compound  symmetry  case  method  calculated band gap [eV]
NaLiTa2O6  R3, #146  biaxial ε∥ = -3%, (10-10) plane  RPBE  3.45